Hf (hafnium metal) [P6₃/mmc], interstitial Si (Siᵢ) diffusion; optB86b-vdW on r2SCAN geometries (remark: not checked against measurements); solution energy at the highest saddle (against bulk Si) 1.81 eV
Ti [P63/mmc], Li migration by the interstitial mechanism; optB86b-vdW on r2SCAN geometries (remark: not checked against measurements; a lower path may be missing); solution energy at the highest saddle (against bulk Li) 2.92 eV